{"compound": "gaseous Sn(iPr)(NMe2)3⁻", "system": "doublet, anion of: tris(dimethylamido)(isopropyl)tin", "method": "ωB97X-D3(BJ)", "lowest spin population on any dimethylamino ligand from Hirshfeld analysis": 0.02, "maximum Hirshfeld spin population on a single dimethylamido ligand": 0.25}